DFT (r2SCAN) run on ordered Hf0.8Zr0.2C(100) surface (C2/m, monoclinic), t_film = 4.7 Å finished: work function Φ = 4.0 eV
SevenNet-l3i5 (machine-learned potential) run on tantalum pentoxide (Pmmn, orthorhombic) finished: formation energy from the elements = -2.8 eV per atom; vs experimental value: Ta2O5 (phase not stated): formation enthalpy = -2090.9 kJ/mol, or -3.0958 eV/atom (298 K)
DFT (LDA) run on Pt2InAs (Pmn21), (100) surface, 3.7 Å film finished: mean nearest-neighbour distance = 2.501 Å, height difference between the highest and lowest nuclei in the film = 2.876 Å, minimum nearest-neighbour distance = 2.445 Å
DFT (LDA) run on beta-germanium nitride(0001) surface (P63/m, hexagonal), t_film = 4.6 Å finished: electron affinity χ = 5.7 eV